Computed values

AlNb₃N₄ [No. 187] by PET-OMat-S (machine-learned potential) (remark: without LO-TO splitting) -> maximum zone-center phonon frequency (no LO-TO splitting) 700 cm-1
Ga₂InSb₃ [No. 44] by PET-OMat-S (machine-learned potential) -> bulk elastic modulus 41 GPa
ordered Ta₀.₂₅Nb₀.₇₅C [No. 47] by DFT (PBEsol) -> DOS within ~0.2 eV of E_F 0.340 states/eV per atom
SnVS₃Se [No. 156], uniaxial strain ∥ [11̄00]: -2.4% by PBE+D3(BJ) -> average Poisson strain 0.749 %
MgZnO2 [R-3m], -3% biaxial strain in the (0001) plane by DFT (PBEsol) -> ΔE vs. the undeformed cell 20.94 meV atom⁻¹, average of the two in-plane principal stresses (tension taken as positive) -12.04 GPa
ordered In₀.₇₅Ga₀.₂₅Se [No. 65] by MACE-MPA-0 (machine-learned potential) -> lowest zone-centre optic mode frequency (negative when imaginary) 44.66 cm-1
Ga₂Ni₂N [No. 123], lattice parameters set to Ni₂Fe₂N values by DFT (PBEsol) -> net magnetization 0.00 μB/atom
CuSbF₄ [No. 65] by DFT (PBE) -> average volume per atom 15.7 Å³/atom